Calculated properties

S on the Br site in ordered TiNCl0.5Br0.5 (space group #25) (1/4 substitution) was studied in PBE+D3(BJ), where its energy of substitution equals 2.14 eV.
Within DFT (r2SCAN), Hf substituting for Ta in Ta2NbN3 (space group R32) (1 in 8) (remark: doubtful) is found to have an energy of substitution of -0.26 eV.